Crystal  Space group  System  Method  Computed band gap [eV]
Mg2TiGeO6  R3  -2% equibiaxial strain in (0001)  hybrid DFT (HSE06)  5.21